Calculated properties

crystal & symmetry & case & functional & remark & result \\
\hline
Zn4 cluster adsorbed on clean MgO(100) & - & lowest-energy flat-lying configuration & r²SCAN+rVV10 & - & minimum intra-cluster Zn-Zn bond length 2.58 Å; nearest-neighbour distance to surface O 2.18 Å; sum of the Bader charges of the cluster atoms -0.15 e; Σm_Hirshfeld over the cluster atoms (spin only) 0.0 μB; adhesion energy of the cluster to the support, without cluster relaxation energy (positive = attractive) 1.43 eV \\
beta-gallium oxide & - & Na-for-Ga substitution (NaGa), Ga sublattice position coordinated by 6 O atoms, mean separation 2.00 Å, total spin magnetization 1 μB (charge state +1), 0 μB (charge state 0) & r2SCAN & the spin is unsure; such energies were too low in their lab check & classical (Franck-Condon) emission energy for radiative electron capture at charge +1 2.20 eV \\
the reaction Hf(CH3O)(MeCp)(CH3)* → Hf(CH3O)(MeCp)* + CH3* on Hf/N-terminated HfN(100) & - & - & rev-vdW-DF2 & this method missed its lab check; the saddle has no imaginary mode on a rigid slab & intrinsic activation energy of the surface step, from the adsorbed reactant 0.70 eV \\
rutile TiO$_2$ supercell (16 formula units) with 1 B substituting for Ti and 1 F for O & - & lowest-energy arrangement identified, zero stress, space group P1, ideal rutile cell setting with a ≤ b & PBEsol & not checked against measurements; the rutile cell can't hold a distortion that may lower it & unit-cell edge length a 4.587 Å; cell parameter along the b axis 4.629 Å; c-axis length 2.926 Å; V/Z 31.07 Å3; largest departure of a unit-cell angle from 90° 0.3 ° \\
GeCl(NH$_2$)$_3$ + NH$_3$ → Ge(NH$_2$)$_4$ + HCl (gas-phase protonolysis) & - & - & ωB97X-D3(BJ) & - & entropy change of the reaction at 298 K and 1 bar -24.5 J/(mol K); vibrational zero-point term in Δ$_r$H -6.4 kJ mol⁻¹ \\
amorphous In-Ga-Zn oxide (In:Ga:Zn = 1:2:1) & - & In atom (bonded to 5 O; 3.71 Å from the defect) at an O vacancy holding one H (charge +1; as H on metal; the missing O was bonded to 2 In and 1 Ga; nearest metals Ga at 1.9 Å, In at 2.3 Å, In at 2.3 Å, Zn at 3.0 Å and In at 3.7 Å) & r2SCAN & not checked against measurements; a learned potential made the glass; without the cell's charged background, about 0.2 eV higher per unit of positive charge; with the core hole its sign may differ & initial-state In 1s binding energy relative to the average for indium in the defect-free film 0.02 eV; change in the atom's initial-state In 1s binding energy on introducing the defect 0.18 eV \\
SnO2 & P42/mnm & rutile-type structure, in shear on (001) along [010], other stresses relaxed & r2SCAN & - & length of the most stretched Sn–O bond at 17.5% shear strain 2.155 Å; length of the most stretched Sn–O bond at 21% shear strain 2.174 Å; length of the most stretched Sn–O bond at 24.5% shear strain 2.192 Å; length of the most stretched Sn–O bond at 28% shear strain 2.208 Å; length of the most stretched Sn–O bond at 31.5% shear strain 2.222 Å; length of the most stretched Sn–O bond at 35% shear strain 2.217 Å \\
a-In-Ga-O (cation ratio In:Ga = 1:2) & - & O atom (bonded to 1 In and 2 Ga; 2.62 Å from the defect) at an O vacancy (charge 0; the missing O was bonded to 3 Ga; nearest metals Ga at 1.6 Å, Ga at 2.0 Å, Ga at 2.1 Å, In at 3.3 Å and Ga at 3.4 Å) & r2SCAN & such values missed their lab check; a learned potential made the glass; includes a lasting rearrangement of the glass & ¹⁷O C_Q 3.54 MHz; electric-field-gradient (EFG) asymmetry η 0.11 \\
cubic Y2O3 & Ia-3 & Al on Y's site next to Si on Y's site, charge +1, C1 symmetry, local vibrational mode: the highest of 5, mainly a stretch of O-Si & RPBE at r²SCAN's lattice & its lab check passed, but had no case like this & ω$_{harm}$ 806 cm^-1 \\
the reaction Ru(CH2CHCHCH2)(PhEt)* → Ru(PhEt)* + CH2CHCHCH2* on Ru(0001) precovered with 3.8 NH per nm² & - & 1.59 nm² cell, PhEt: ethylbenzene & r²SCAN+rVV10//rev-vdW-DF2 & the same calculation in rev-vdW-DF2 missed its lab check on clean surfaces' barriers; a bond is so stretched that an adsorbate may be little more than its pieces; the barrier may be far too high, as the path may not begin at the reactant's lowest pose; DFT didn't follow the whole path & intrinsic activation energy of the surface step, from the adsorbed reactant 0.89 eV \\
HfO$_2$($\bar{1}$11) (monoclinic, hydroxylated, 2.3 terminal OH + 2.3 bridging OH + 2.3 H$_2$O per nm²) & - & surface Hf atom (bonded to 6 O, and to N of the adsorbate; 1.8 Å below the adsorbate-free surface's top heavy atom) beside the adsorbed product of the step O-H* + Ta(NMe2)5 → O-Ta(NMe2)4* + HNMe2, coverage 0.76 × 10¹⁴ cm⁻² & r²SCAN ΔSCF on r²SCAN+rVV10 geometries & its lab check passed, but had no case like this; the product may have lower forms; less sure for a transition metal in a compound & Hf 4f7/2 core-level shift with respect to the substrate line 0.17 eV; Hf 4f7/2 CLS in the initial-state approximation, relative to the substrate peak 0.20 eV; final-state (screening) contribution to the Hf 4f7/2 binding energy shift from the substrate line -0.03 eV \\
anatase-phase TiO$_2$ in which 2 In and 1 Mo replace Ti atoms in a cell of 16 formula units & - & stress-free, lowest-energy arrangement identified & PBEsol & the same calculation in r2SCAN+rVV10 missed its lab check; the rutile cell can't hold a distortion that may lower it; these methods wrongly put other TiO2 phases below rutile & energy with the rutile phase taken as zero -30.2 meV per formula unit \\
initially unpassivated silicon (111), 2×2 adatom model with rest atoms, after adsorbing 15.6 fluorine atoms per nm² & - & reaction HF(g) → F(surface) + 1/2 H2(g), 1.53 nm^2 surface supercell & RPBE//r²SCAN+rVV10 & r2SCAN+rVV10 missed its lab check on metals; a rebuilt layer, which a real surface needn't reach & average reaction energy from zero to this coverage -1.29 eV \\
4H-silicon carbide & - & P-for-C substitution next to a Mg-for-Si substitution (PC–MgSi), on the quasi-cubic site of C and the quasi-cubic site of Si, net spin 3 μB at charge +2 and 2 μB at charge +1 & HSE06 + one-dimensional multiphonon theory & the spin is unsure; such values missed their lab check badly, and real capture can be far faster & hole capture cross-section σ$_p$ at room temperature via direct multiphonon emission, defect charge q = +1 before capture 2.1e-18 cm²; hole capture cross-section σ$_p$ at 150 K via direct multiphonon emission, defect charge q = +1 before capture 2.9e-19 cm²; hole capture cross-section σ$_p$ at 450 K via direct multiphonon emission, defect charge q = +1 before capture 5.6e-18 cm²; hole trapping coefficient at room temperature via direct multiphonon emission, trap charge state +1 prior to capture 1.9e-11 cm³/s; activation energy of the hole capture cross section near 300 K for charge state +1 0.07 eV \\
clean W(110) surface & - & band of the in-plane vibration of H bonded to three W (mixed with the up-and-down vibration of H bonded to three W; the higher in wavenumber of 2 such; one mode per cell) at the reacting site after the step aniline → NHPh* + H* (aniline dissociates at a bond to H), supercell cross-section 1.1 nm² & r²SCAN+rVV10 & not checked against measurements; the product may have lower forms & IR intensity per cell with the field normal to the surface 0.0 km/mol \\
Mo$_3$Si (trimolybdenum silicide) & #223 & randomly distributed O interstitials, c = 12.0/100 per lattice site & PBEsol & the interstitials may not be on their most stable site & typical O–O nearest-neighbor distance 2.92 Å; typical interatomic distance from oxygen to the closest silicon atom 1.73 Å; typical interatomic distance from oxygen to the closest molybdenum atom 2.05 Å; typical Si–Si nearest-neighbor distance 3.99 Å; typical interatomic distance from silicon to the closest molybdenum atom 2.56 Å; typical Mo–Mo nearest-neighbor distance 2.44 Å \\